DFT results

According to HSE, Zr2CSb (space group P63/mmc) has a bulk modulus of 149 GPa.